DFT results

InLiMo3O8 (P3m1, no. 156) by r2SCAN+U -> V_avg for complete Li removal 3.31 V